DFT results

compound & space group & system & method & computed band gap [eV] \\
\hline
Bi4SSe5 & Cm & - & DFT-LDA & 0.40 \\
Cs2TiF4Cl2(010) & C2/m & 3.4 Å film & HISS+SOC & 5.63 \\
Hf8MoW3Pb4 & I4/mmm & - & GGA-PBEsol & 0.00 \\
LaAu2ZnGa2(11-20) & P-3m1 & 4.4 Å film & r²SCAN & 0.00 \\
Fe2TlSe2 & I4/mmm & - & HSE & 0.00 \\
schreibersite (Fe2NiP) & - & (110) face, 12.5 Å film & PBEsol+DMFT & 0.00 \\
ScCoC2(100) & P4/nmm & 15.0 Å film & GGA-PBEsol & 0.00 \\
Ti4SnN2O & Amm2 & - & HSEsol & 0.00 \\
MgHf2C(11-20) & R3m & 6.5 Å film & GGA-PBEsol & 0.00 \\
SrPS4(110) & P-1 & 10.8 Å film & HSE12 & 3.77 \\
CsNa2F3(010) & Immm & 6.9 Å film & HSE & 6.41 \\
UBi2O6 & P-3m1 & (11-20) surface, 3.9 Å film & HSE & 3.82 \\